DFT results

Task: estimate the r2SCAN result for ordered LuTe$_{0.5}$S$_{0.5}$ (space group R$\bar{3}$m, rhombohedral).
Answer: volume per atom 23 A^3/atom